r²SCAN gives Pd5Ga2 (Pnma) an absorption cross section per unit volume of a small sphere in water from 400 to 700 nm of 17 μm²/μm³ and an absorption cross section per unit volume of a small sphere in water from 700 to 1350 nm of 4.0 μm²/μm³.

HSE gives YPtCrO6 (P-31c) a computed lowest direct bandgap of 0.85 eV.

r²SCAN gives Y₃Au₂Al₉ (Immm) an average net Bader charge per Y atom of 1.54 e, an average net Bader charge per Au atom of -3.09 e and an average net Bader charge per Al atom of 0.17 e.

HSE gives KAc2AlO5 (I4/mcm) a computed lowest direct bandgap of 5.40 eV, a computed Eg (with SOC) of 5.26 eV and a computed direct gap Eg,dir with spin-orbit coupling included of 5.26 eV.

r²SCAN predicts that KTaS₅ (P2₁/c) has a stiffness matrix element C11 of 21.6 GPa, a stiffness matrix element C12 of 7.1 GPa, a stiffness matrix element C13 of 15.0 GPa, a stiffness matrix element C22 of 88.0 GPa, a stiffness matrix element C23 of 9.9 GPa and a stiffness matrix element C33 of 29.1 GPa.

r2SCAN+rVV10 predicts that Y₈Sb₃Te₄ (C2/m) has a number of electrons in occupied 4d states per Y atom of 2.1, an occupied Y 4d band center relative to the Fermi level of -2.86 eV, a number of electrons in occupied 5s states per Sb atom of 1.5, an occupied Sb 5s band center relative to the Fermi level of -9.96 eV, a number of electrons in occupied 5p states per Sb atom of 3.9 and an occupied Sb 5p band center relative to the Fermi level of -3.02 eV.

r²SCAN gives Ru2RhAl3 (P4/mmm) (remark: metallic, and in good metals electrons carry most of the heat) an electronic heat conductivity λe at 300 K by the Wiedemann–Franz–Lorenz law of 87 W/m-K, a ratio of bulk modulus to shear modulus of 1.82, a vl of 6.86 km s⁻¹, a transverse wave speed cT of 3.86 km s⁻¹, a mean sound velocity vm of 4.30 km s⁻¹, a ΘD of 541 K and a κ_min of 1.5 W/m-K.

r2SCAN+rVV10 predicts that GaGe₃Cl₇ (C2/m) has an energy above the ground-state hull of 217 meV/atom, an atomization energy per atom of 3.02 eV/atom and a crystallographic density Dx of 3.39 g cm⁻³.

r2SCAN+rVV10 gives Na2Ca3Br8 (C2/m) an electric field gradient Vzz at Na of 0.33 ×10²¹ V/m², an asymmetry parameter η of the Na EFG tensor of 0.27, a Na quadrupolar coupling constant CQ (absolute value) of 0.822 MHz and a highest-frequency Na NQR line of 0.416 MHz.

r2SCAN+rVV10 gives Ba₆PN (C2/m) an average net Bader charge per Ba atom of 0.64 e, an average net Bader charge per P atom of -1.94 e and an average net Bader charge per N atom of -1.87 e.

r²SCAN gives Zn3B7O13F (R3c) an electric field gradient Vzz at Zn of 7.46 ×10²¹ V/m², an asymmetry parameter η of the Zn EFG tensor of 0.45, a Zn quadrupolar coupling constant CQ (absolute value) of 22.0 MHz, a highest-frequency Zn NQR line of 6.36 MHz, an electric field gradient Vzz at F of -6.77 ×10²¹ V/m² and an asymmetry parameter η of the F EFG tensor of 0.00.

r2SCAN+rVV10 predicts that CsNaTl₂Cl₄ (Imma) has an average Bader volume of Cs of 35.9 Å^3, an average Bader volume of Na of 10.9 Å^3, an average Bader volume of Tl of 33.4 Å^3 and an average Bader volume of Cl of 36.2 Å^3.

r2SCAN+rVV10 gives Tl₂PaI₂Br₄ (C2/m) a magnetic moment at the Pa site of 0.97 μB.

r²SCAN gives YFe₂O₄ (C2/m) a site-averaged Fe spin moment (incl. induced contributions) of 4.37 μB.

r²SCAN predicts that BaRhPdSn₂ (P4/nmm) has an absorption cross section per unit volume of a small sphere in water from 400 to 700 nm of 29 μm²/μm³ and an absorption cross section per unit volume of a small sphere in water from 700 to 1350 nm of 5.2 μm²/μm³.

r²SCAN gives Co₃Ge (Fm3̄m) an intensity reflection coefficient at 450 nm of 40 %, an intensity reflection coefficient at 550 nm of 66 %, an intensity reflection coefficient at 633 nm of 58 % and an intensity reflection coefficient at 650 nm of 56 %.

r²SCAN gives CeCu₆O₈Br (Fm3̄m) a Fermi-level DOS projected onto Ce 5d orbitals (per eV per Ce atom) of 0.007, a Fermi-level DOS projected onto Ce 4f orbitals (per eV per Ce atom) of 0.014, a Fermi-level DOS projected onto Cu 3d orbitals (per eV per Cu atom) of 0.10, a Fermi-level DOS projected onto O 2p orbitals (per eV per O atom) of 0.091 and a Fermi-level DOS projected onto Br 4p orbitals (per eV per Br atom) of 0.008.

r²SCAN predicts that CaCdGe (P6̄2m) has an interband ε2 at 3 eV of 17 and an interband ε2 at 5 eV of 4.5.

r²SCAN gives Mg5Si2O8F2 (P21/c) a stiffness matrix element C44 of 76.0 GPa, a stiffness matrix element C55 of 74.9 GPa, a stiffness matrix element C66 of 80.2 GPa, a stiffness matrix element C15 of 5.3 GPa, a stiffness matrix element C25 of 2.4 GPa and a stiffness matrix element C35 of -1.5 GPa.

r²SCAN gives YBO₂Te (Cmc2₁) an electron effective mass along [100] of 0.63 m₀, a me* along c of 1.3 m₀ and a me* along b of 2.0 m₀.

r2SCAN+rVV10 gives La4PtPTe2 (P2/m) a Fermi-level DOS including spin-orbit effects of 0.65 per eV per atom.

r2SCAN+rVV10 gives K6Pd3Br4Cl8 (Amm2) a CBM effective mass of 0.90 m₀.

r²SCAN gives Pr₅GeSi₂ (I4/mcm) an unscreened plasma frequency of 1.97 eV, an rms band velocity at the Fermi level of 2.63 ×10⁵ m/s, a ρλ of 35.5 ×10⁻¹⁶ Ω m², a minimum plasma energy ħω_p of 1.69 eV, a maximum plasma frequency of 2.10 eV and a resistivity × MFP along the best axis of 31.3 ×10⁻¹⁶ Ω m².

r²SCAN predicts that K₂Sc₂P₂O (I4/mmm) has an average net Bader charge per K atom of 0.76 e, an average net Bader charge per Sc atom of 1.79 e, an average net Bader charge per P atom of -1.82 e and an average net Bader charge per O atom of -1.44 e.